Calculated properties

Crystal	Functional	Remark	Γ_hop per path for step descent at 25 °C [s⁻¹]	Γ_hop per path for step descent at 100 °C [s⁻¹]	Γ_hop per path for step descent at 250 °C [s⁻¹]	Γ_hop per path for step descent at 400 °C [s⁻¹]
single Sb adatom at a type-A step edge (square microfacet) of Os(0001)	transition-state theory on PBEsol with r2SCAN+rVV10's prefactor	the same calculation in r2SCAN+rVV10 missed its lab check on barriers	5.3e+08	2.7e+09	1.7e+10	4.8e+10
a single Bi adatom at a B step (with a triangular microfacet) of Ti(0001)	transition-state theory on r2SCAN+rVV10 with PBEsol's prefactor	this method missed its lab check on barriers	0.00025	0.33	1200	110000
single Co adatom at a type-A step edge (square microfacet) of Ag(111)	transition-state theory on RPBE with r2SCAN+rVV10's prefactor	the same calculation in r2SCAN+rVV10 missed its lab check on barriers	180000	4.9e+06	2.1e+08	1.7e+09
a single Zn adatom at an A step (with a square microfacet) of Rh(111)	transition-state theory on RPBE with PBEsol's prefactor	the same calculation in r2SCAN+rVV10 missed its lab check on barriers	1.6e+09	6.7e+09	3.4e+10	8.5e+10
one Sn adatom at the triangular-microfaceted B step of the Cu(111) surface	transition-state theory on RPBE with r2SCAN+rVV10's prefactor	the same calculation in r2SCAN+rVV10 missed its lab check on barriers	5200	240000	2e+07	2.2e+08
lone Sn adatom at a step of Ir(100) whose edge runs along a close-packed row	transition-state theory on r2SCAN+rVV10	this method missed its lab check on barriers	1.4e-06	0.0066	100	21000
single Ta adatom at a type-A step edge (square microfacet) of Hf(0001)	transition-state theory on PBEsol	the same calculation in r2SCAN+rVV10 missed its lab check on barriers; functionals disagree on its spin	9.3e-22	4.2e-15	1.6e-07	0.0026
single Mg adatom at a type-A step edge (square microfacet) of Pt(111)	transition-state theory on r2SCAN+rVV10 with PBEsol's prefactor	this method missed its lab check on barriers; the slab's magnetism may be an artefact	1.7e+06	3.2e+07	8.7e+08	5.5e+09
a single Bi adatom at a B step (with a triangular microfacet) of Pd(111)	transition-state theory on r2SCAN+rVV10 with PBEsol's prefactor	this method missed its lab check on barriers; the program warned about an electronic state; the slab's magnetism may be an artefact	0.0013	1.3	3800	310000
one Ru adatom at the triangular-microfaceted B step of the Re(0001) surface	transition-state theory on PBEsol with r2SCAN+rVV10's prefactor	the same calculation in r2SCAN+rVV10 missed its lab check on barriers	0.011	9.3	19000	1.3e+06